When CaMgAl (Imma) is calculated with r²SCAN, the mean Bader basin volume (Ca) is 16.3 Å³, the mean Bader basin volume (Mg) is 12.9 Å³ and the mean Bader basin volume (Al) is 43.7 Å³.
We ran r2SCAN+rVV10 on Co<sub>2</sub>PtSe<sub>6</sub> (C2/m) and found that its mean Bader basin volume (Co) is 10.1 Å³, its mean Bader basin volume (Pt) is 17.3 Å³ and its mean Bader basin volume (Se) is 23.4 Å³.
When Sr<sub>2</sub>PdIn<sub>3</sub> (P6<sub>3</sub>/mmc) is calculated with r²SCAN, the mean Bader basin volume (Sr) is 20.7 Å³, the mean Bader basin volume (Pd) is 27.4 Å³ and the mean Bader basin volume (In) is 29.3 Å³.
When CaFe<sub>4</sub>Sn<sub>6</sub> (I-42m) is calculated with r²SCAN, the mean Bader basin volume (Ca) is 14.5 Å³, the mean Bader basin volume (Fe) is 13.9 Å³ and the mean Bader basin volume (Sn) is 25.7 Å³.
When Sc<sub>2</sub>ZrGa (P4/mmm) is calculated with r²SCAN, the mean Bader basin volume (Sc) is 14.1 Å³, the mean Bader basin volume (Zr) is 25.0 Å³ and the mean Bader basin volume (Ga) is 30.7 Å³.
We ran r²SCAN on Li<sub>3</sub>PaSe<sub>4</sub> (P2/c) and found that its mean Bader basin volume (Li) is 4.0 Å³, its mean Bader basin volume (Pa) is 19.7 Å³ and its mean Bader basin volume (Se) is 36.5 Å³.
When MgZrP2 (R-3m) is calculated with r²SCAN, the mean Bader basin volume (Mg) is 5.9 Å³, the mean Bader basin volume (Zr) is 13.3 Å³ and the mean Bader basin volume (P) is 28.5 Å³.
When La<sub>2</sub>Ni<sub>3</sub>Si (Fmmm) is calculated with r²SCAN, the mean Bader basin volume (La) is 21.9 Å³, the mean Bader basin volume (Ni) is 18.3 Å³ and the mean Bader basin volume (Si) is 20.0 Å³.
When Pd<sub>3</sub>Cu<sub>2</sub>Au<sub>2</sub> (C2/m) is calculated with r²SCAN, the mean Bader basin volume (Pd) is 15.3 Å³, the mean Bader basin volume (Cu) is 11.1 Å³ and the mean Bader basin volume (Au) is 17.5 Å³.
We ran r²SCAN on YNiIn (Pnma) and found that its mean Bader basin volume (Y) is 16.3 Å³, its mean Bader basin volume (Ni) is 20.4 Å³ and its mean Bader basin volume (In) is 23.6 Å³.
We ran r²SCAN on Rb3TaF8 (P63mc) and found that its mean Bader basin volume (Rb) is 25.1 Å³, its mean Bader basin volume (Ta) is 8.6 Å³ and its mean Bader basin volume (F) is 15.4 Å³.
We ran r²SCAN on SrAlSi (I41md) and found that its mean Bader basin volume (Sr) is 19.5 Å³, its mean Bader basin volume (Al) is 16.4 Å³ and its mean Bader basin volume (Si) is 37.3 Å³.
We ran r²SCAN on PrOs2Si2 (I4/mmm) and found that its mean Bader basin volume (Pr) is 18.8 Å³, its mean Bader basin volume (Os) is 21.7 Å³ and its mean Bader basin volume (Si) is 12.9 Å³.
We ran r2SCAN+rVV10 on C<sub>9</sub>H<sub>16</sub>ClCuNO<sub>8</sub> (P-1) and found that its mean Bader basin volume (N) is 10.7 Å³, its mean Bader basin volume (H) is 3.8 Å³, its mean Bader basin volume (Cu) is 10.4 Å³, its mean Bader basin volume (C) is 9.2 Å³, its mean Bader basin volume (O) is 16.9 Å³ and its mean Bader basin volume (Cl) is 36.8 Å³.
When FrAuO2 (Cmcm) is calculated with r2SCAN+rVV10, the mean Bader basin volume (Fr) is 40.6 Å³, the mean Bader basin volume (Au) is 22.5 Å³ and the mean Bader basin volume (O) is 15.4 Å³.
We ran r²SCAN on Na<sub>2</sub>GeTeO<sub>6</sub> (P-31c) and found that its mean Bader basin volume (Na) is 8.2 Å³, its mean Bader basin volume (Ge) is 6.1 Å³, its mean Bader basin volume (Te) is 8.8 Å³ and its mean Bader basin volume (O) is 14.7 Å³.
When Tl<sub>3</sub>V<sub>5</sub>O<sub>14</sub> (P31m) is calculated with r²SCAN, the mean Bader basin volume (Tl) is 27.9 Å³, the mean Bader basin volume (V) is 7.3 Å³ and the mean Bader basin volume (O) is 15.5 Å³.
We ran r²SCAN on AgTeO<sub>4</sub> (P2<sub>1</sub>/c) and found that its mean Bader basin volume (Ag) is 14.8 Å³, its mean Bader basin volume (Te) is 8.6 Å³ and its mean Bader basin volume (O) is 12.0 Å³.
When Zn<sub>4</sub>Ta<sub>2</sub>O<sub>9</sub> (P-1) is calculated with r²SCAN, the mean Bader basin volume (Zn) is 9.9 Å³, the mean Bader basin volume (Ta) is 9.1 Å³ and the mean Bader basin volume (O) is 13.0 Å³.
When Pd<sub>6</sub>PtZn<sub>5</sub> (Immm) is calculated with r²SCAN, the mean Bader basin volume (Pd) is 16.1 Å³, the mean Bader basin volume (Pt) is 18.2 Å³ and the mean Bader basin volume (Zn) is 11.0 Å³.
When CdBeTe<sub>2</sub> (I-42d) is calculated with r2SCAN+rVV10, the mean Bader basin volume (Cd) is 23.6 Å³, the mean Bader basin volume (Be) is 3.1 Å³ and the mean Bader basin volume (Te) is 42.2 Å³.
We ran r²SCAN on ScMg<sub>3</sub>Pd<sub>12</sub> (P4/mmm) and found that its mean Bader basin volume (Sc) is 9.8 Å³, its mean Bader basin volume (Mg) is 5.4 Å³ and its mean Bader basin volume (Pd) is 18.3 Å³.
We ran r²SCAN on Mg<sub>2</sub>Pd<sub>3</sub>Cu<sub>2</sub> (C2/m) and found that its mean Bader basin volume (Mg) is 5.4 Å³, its mean Bader basin volume (Pd) is 20.9 Å³ and its mean Bader basin volume (Cu) is 13.7 Å³.
When La<sub>3</sub>MgFe<sub>8</sub> (R3m) is calculated with r²SCAN, the mean Bader basin volume (La) is 20.9 Å³, the mean Bader basin volume (Mg) is 6.5 Å³ and the mean Bader basin volume (Fe) is 16.9 Å³.